DFT results

When S replacing Si at the Σ11 (113)[11̄0] STGB in fluorite-structure NiSi₂ (substituting on the most open Si site, one solute atom per 0.72 nm²) is calculated with r2SCAN (remark: not checked against measurements), the segregation energy relative to a substitutional site in bulk NiSi₂ (negative = favorable segregation) is -1.67 eV.